## AlPS4 (P222, no. 16)
r²SCAN+rVV10 results
energy above hull: 23 meV/atom
cohesive energy: 3.93 eV/atom
density: 2.04 g/cm³